Relaxed structures from a DFT study of the etch step (*Si)2(*SiCl)SnCl + Cl(g) → Sn-Cl-Si, with the radical bridging the two atoms whose bond has parted (Cl• breaking the Sn-Si back bond, from the Sn side; Sn in place of the reacting Si atom) on Si(100)-(2×1), with one Cl on each dimer atom

They can include metastable forms and reference structures, such as a clean host or a free molecule. Learned potentials proposed many of the starting structures, and made any amorphous part.

A slab (Cl9H16Si55Sn, net moment 1 μB), relaxed in r2SCAN+rVV10 with the first 32 atoms held:
81
Lattice="10.8715 0 0 0 10.8715 0 0 0 27.5" pbc="T T F"
H 0.805 0.805 6.004
H 6.24 0.804 6
H 1.913 1.913 6.004
H 7.35 1.914 6
H 3.523 3.523 6.004
H 8.958 3.522 6
H 4.63 4.63 6.004
H 10.068 4.632 6
H 0.804 6.24 6
H 6.241 6.241 6.004
H 1.914 7.35 6
H 7.348 7.348 6.004
H 3.522 8.958 6
H 8.959 8.959 6.004
H 4.632 10.068 6
H 10.066 10.066 6.004
Si 0 0 6.927
Si 5.436 0 6.927
Si 2.718 2.718 6.927
Si 8.154 2.718 6.927
Si 0 5.436 6.927
Si 5.436 5.436 6.927
Si 2.718 8.154 6.927
Si 8.154 8.154 6.927
Si 4.077 1.359 8.286
Si 9.513 1.359 8.286
Si 1.359 4.077 8.286
Si 6.795 4.077 8.286
Si 4.077 6.795 8.286
Si 9.513 6.795 8.286
Si 1.359 9.513 8.286
Si 6.795 9.513 8.286
Si 8.134 0.022 9.645
Si 5.453 2.707 9.645
Si 10.85 2.741 9.645
Si 8.167 5.42 9.639
Si 2.695 5.457 9.647
Si 0.029 8.127 9.641
Si 5.42 8.163 9.645
Si 2.739 10.85 9.633
Si 1.363 1.357 10.919
Si 4.08 4.092 10.938
Si 6.796 6.786 10.945
Si 9.522 9.507 10.916
Si 6.793 1.372 11.072
Si 9.506 4.088 11.067
Si 1.356 6.786 11.087
Si 4.067 9.501 11.055
Si 0.003 -0.001 12.239
Si 2.732 2.714 12.247
Si 8.183 8.141 12.248
Si 5.421 5.449 12.29
Si 5.433 10.854 12.431
Si 8.146 2.743 12.472
Si 10.851 5.441 12.487
Si 2.704 8.166 12.472
Si 9.57 1.303 13.695
Si 3.998 1.367 13.696
Si 1.333 3.924 13.682
Si 4.182 6.831 13.739
Si 6.888 9.475 13.672
Si 1.272 9.564 13.733
Si 6.719 4.149 13.767
Si 9.446 6.857 13.779
Si 2.208 0.473 14.937
Si 5.979 7.742 14.94
Si 8.645 10.399 14.905
Si 0.484 2.155 14.956
Si 5.049 2.998 14.986
Si 7.63 5.96 14.992
Si 10.337 8.696 14.969
Sn 3.334 5.025 15.389
Cl 1.077 5.693 16.044
Cl 8.186 -0.001 16.848
Cl 5.729 2.291 16.779
Cl 5.489 8.446 16.803
Cl 2.728 0.022 16.872
Cl 10.846 2.552 16.901
Cl 8.134 5.479 16.923
Cl 10.716 8.502 16.978
Cl 4.156 5.383 17.58

A slab (Cl9H16Si55Sn, net moment 1 μB), relaxed in r2SCAN+rVV10 with the first 32 atoms held:
81
Lattice="10.8715 0 0 0 10.8715 0 0 0 27.5" pbc="T T F"
H 0.805 0.805 6.004
H 6.24 0.804 6
H 1.913 1.913 6.004
H 7.35 1.914 6
H 3.523 3.523 6.004
H 8.958 3.522 6
H 4.63 4.63 6.004
H 10.068 4.632 6
H 0.804 6.24 6
H 6.241 6.241 6.004
H 1.914 7.35 6
H 7.348 7.348 6.004
H 3.522 8.958 6
H 8.959 8.959 6.004
H 4.632 10.068 6
H 10.066 10.066 6.004
Si 0 0 6.927
Si 5.436 0 6.927
Si 2.718 2.718 6.927
Si 8.154 2.718 6.927
Si 0 5.436 6.927
Si 5.436 5.436 6.927
Si 2.718 8.154 6.927
Si 8.154 8.154 6.927
Si 4.077 1.359 8.286
Si 9.513 1.359 8.286
Si 1.359 4.077 8.286
Si 6.795 4.077 8.286
Si 4.077 6.795 8.286
Si 9.513 6.795 8.286
Si 1.359 9.513 8.286
Si 6.795 9.513 8.286
Si 8.131 0.023 9.642
Si 5.452 2.701 9.65
Si 10.857 2.736 9.642
Si 8.17 5.415 9.64
Si 2.698 5.455 9.644
Si 0.024 8.129 9.643
Si 5.418 8.168 9.641
Si 2.738 10.857 9.64
Si 1.368 1.365 10.935
Si 4.072 4.083 10.941
Si 6.791 6.786 10.933
Si 9.513 9.512 10.916
Si 6.792 1.361 11.077
Si 9.507 4.07 11.059
Si 1.363 6.789 11.078
Si 4.083 9.518 11.057
Si 10.869 0.001 12.239
Si 8.153 8.156 12.24
Si 2.72 2.729 12.277
Si 5.429 5.435 12.275
Si 8.159 2.717 12.469
Si 10.848 5.434 12.456
Si 2.721 8.175 12.451
Si 5.438 10.863 12.467
Si 9.557 1.268 13.723
Si 4.019 1.403 13.734
Si 1.313 3.956 13.72
Si 6.748 4.135 13.739
Si 4.193 6.834 13.713
Si 9.442 6.858 13.712
Si 6.883 9.465 13.726
Si 1.296 9.578 13.707
Si 2.211 0.488 14.941
Si 0.463 2.161 14.947
Si 5.983 7.687 14.947
Si 10.391 8.636 14.922
Si 8.682 10.342 14.945
Si 5.08 3.067 15.008
Si 7.662 5.942 14.952
Sn 3.222 4.928 15.14
Cl 0.046 8.103 16.828
Cl 5.711 2.442 16.856
Cl 0.019 2.699 16.872
Cl 8.171 5.455 16.878
Cl 5.451 8.162 16.875
Cl 8.249 10.782 16.904
Cl 2.703 10.867 16.874
Cl 2.844 5.552 17.397
Cl 0.665 5.414 18.983

A slab (Cl9H16Si55Sn, net moment 1 μB), relaxed in r2SCAN+rVV10 with the first 32 atoms held:
81
Lattice="10.8715 0 0 0 10.8715 0 0 0 27.5" pbc="T T F"
H 0.805 0.805 6.004
H 6.24 0.804 6
H 1.913 1.913 6.004
H 7.35 1.914 6
H 3.523 3.523 6.004
H 8.958 3.522 6
H 4.63 4.63 6.004
H 10.068 4.632 6
H 0.804 6.24 6
H 6.241 6.241 6.004
H 1.914 7.35 6
H 7.348 7.348 6.004
H 3.522 8.958 6
H 8.959 8.959 6.004
H 4.632 10.068 6
H 10.066 10.066 6.004
Si 0 0 6.927
Si 5.436 0 6.927
Si 2.718 2.718 6.927
Si 8.154 2.718 6.927
Si 0 5.436 6.927
Si 5.436 5.436 6.927
Si 2.718 8.154 6.927
Si 8.154 8.154 6.927
Si 4.077 1.359 8.286
Si 9.513 1.359 8.286
Si 1.359 4.077 8.286
Si 6.795 4.077 8.286
Si 4.077 6.795 8.286
Si 9.513 6.795 8.286
Si 1.359 9.513 8.286
Si 6.795 9.513 8.286
Si 2.729 0.006 9.628
Si 8.133 0.022 9.64
Si 5.449 2.703 9.647
Si 10.86 2.736 9.643
Si 2.701 5.452 9.642
Si 0.03 8.121 9.638
Si 5.426 8.161 9.636
Si 8.155 5.417 9.666
Si 4.047 4.059 10.945
Si 9.511 9.493 10.903
Si 1.363 1.369 10.951
Si 6.741 6.77 10.985
Si 4.113 9.561 11.003
Si 6.801 1.375 11.068
Si 9.531 4.076 11.068
Si 1.379 6.791 11.076
Si 8.165 8.135 12.239
Si 10.855 10.857 12.231
Si 2.723 2.715 12.31
Si 5.345 5.392 12.342
Si 2.747 8.245 12.366
Si 8.163 2.726 12.46
Si 0.032 5.411 12.474
Si 5.462 10.866 12.454
Si 9.519 1.235 13.709
Si 4.058 1.395 13.736
Si 6.757 4.146 13.744
Si 9.479 6.836 13.694
Si 4.215 6.985 13.687
Si 6.93 9.483 13.713
Si 1.324 9.587 13.685
Si 1.367 3.946 13.776
Si 2.216 0.506 14.927
Si 0.422 2.135 14.875
Si 7.693 5.948 14.939
Si 6.059 7.722 14.936
Si 10.44 8.603 14.89
Si 8.734 10.297 14.957
Si 5.217 2.978 15.061
Cl 2.894 6.624 15.321
Sn 2.939 3.908 15.983
Cl 6.159 2.026 16.628
Cl 10.733 2.655 16.806
Cl 0.066 8.051 16.811
Cl 8.139 5.447 16.882
Cl 5.534 8.201 16.862
Cl 2.669 10.87 16.875
Cl 8.431 10.585 16.969
Cl 2.915 4.845 18.156
